DFT results

We ran TPSS on MgS in F-43m (remark: doubtful: it includes the strain energy of another functional's geometry) and found that its E − E_rocksalt is 77.21 meV atom⁻¹.